Simulation summary

According to a mean-field microkinetic model on rev-vdW-DF2 (worse than guessing on published processes), thermally driven ALD of molybdenum on Mo(321) with [MoCp(η3-C3H5)(CO)2] in the first half-cycle and O2 in the second (doses: 10 Pa for 2 s then 100 Pa for 10 s, with 5 s purges) (remark: this model missed its lab check; every site acts as a step edge in the model; the precursor already loosens a ligand as it lands; the model has no sink for the precursor's carbon, so any that stays limits growth; saturation is unsure, as dense layers rebuild the surface; self-limited growth) has a net Mo growth per cycle (300 °C) of 2.3 atoms/nm² and a net Mo growth per cycle (400 °C) of 2.2 atoms/nm².